Calculated properties

r2SCAN+rVV10 gives the etch step (*Ge)GeF3 + HF(g) + HF(g) → *GeH + GeF4(g) + HF(g) (HF breaking the last Ge-Ge back bond, with a second HF as the proton's relay; once the site has reacted with 2 HF) on Ge(111), with one H on each top Ge atom (1.25 nm² cell) (remark: this method missed its lab check on barriers; other bonds change too) a forward barrier from the adsorbed state of 2.06 eV and a barrier height relative to the separated reactants of 1.13 eV.
HSE06-D3(BJ)//r2SCAN+rVV10 gives the reaction O-ZnMe* + H → O-Zn* + CH4 (ligand's removal by a hydrogen atom; following O-H* + ZnMe2 → O-ZnMe* + CH4; the grafted Zn is bonded to one O of the surface) on hydroxylated α-cristobalite SiO₂(101) with 4.9 single silanols per nm² (1.63 nm² supercell) (remark: not checked against measurements) an E_a (relative to the adsorbed state) of 0.50 eV, a transition state energy with respect to the isolated reactants of 0.50 eV, an activation energy of the reverse reaction starting from the adsorbed products of 2.08 eV and an overall energy barrier including desorption (largest rise from any state to a later one) of 0.50 eV.